[DFT-PBEsol] Mn5P3 (space group I4/mcm): average DOS within approximately ±0.4 eV of the Fermi level = 1.072 states/eV per atom, spin polarization around the Fermi energy = -10.56 %, GH = 62.64 GPa, Hill Young's modulus EH = 164.6 GPa, elastic stiffness c11 = 215.3 GPa, elastic stiffness c12 = 73.46 GPa
[rev-vdW-DF2] InB4P3N2 (space group R3m): formation energy per atom = -0.21 eV/atom
[DFT-PBEsol] γ-trilithium phosphate, +3% (010) biaxial strain, out-of-plane dimension fixed: E(ε) − E(0) = 8.311 meV atom⁻¹, average in-plane normal stress (+ tensile, − compressive) = 4.276 GPa
[MS-B86bl] Hf3Co2Cu3 (space group P-62m): volume per atom = 15.1 A^3/atom
[PET-OMAD-S (machine-learned potential)] V3CAs (space group Cmcm): formation energy per atom = -0.59 eV/atom
[PET-MAD-S 1.6 (machine-learned potential)] V3Zn2 (space group I4/mmm): volume per atom = 13.3 A^3/atom
[MACE-MPA-0 (machine-learned potential)] La2Ni4CoSi3 (space group P-4m2), applied [100]–[001] shear of +5.4%: E(ε) − E(0) = 6.124 meV atom⁻¹, stress in shear = 2.278 GPa
[DFT-PBEsol] Nb2CrSi6 (space group C222): volume per atom = 13.5 A^3/atom
[PBEsol+SOC] cubic perovskite barium ruthenium trioxide: average DOS within approximately ±0.2 eV of the Fermi level = 0.612 states/eV per atom, maximum local spin moment = 1.050 μB, largest single-atom μ_orb (magnitude) = 0.009 μB
[DFT-r2SCAN] Zr2Fe8SiGe3 (space group Amm2), spins ferromagnetic: volume per atom = 14.0 A^3/atom
[DFT (LDA)] TiRuRhAl (space group F-43m): average DOS within approximately ±0.2 eV of the Fermi level = 0.070 states/eV per atom
[DFT-HSE06] NpSn3 (space group P4/mmm), ε_biax = +1% in the (100) plane: calculated bandgap = 0.00 eV [measured: unstrained NpSn3 (phase not stated): band gap 0 eV (metallic, no gap)]
[DFT (LDA)] In3Sn5 (space group Pmmm): formation energy per atom = 0.01 eV/atom
[DFT-PBEsol] Mo2Si (space group P-31m), ε_biax = -1.5% in the (0001) plane: average DOS within approximately ±0.2 eV of the Fermi level = 0.487 states/eV per atom, E(ε) − E(0) = 2.592 meV atom⁻¹, average in-plane normal stress (+ tensile, − compressive) = -1.403 GPa
[DFT-HSE06] La2GaAl2Ge (space group P-6m2) (remark: doubtful: it includes the strain energy of another functional's geometry): formation energy per atom = -0.78 eV/atom
[DFT-r2SCAN] TiW (space group Cmmm): volumetric mass density = 11.98 g/cm3, average nearest-neighbor distance = 2.741 Å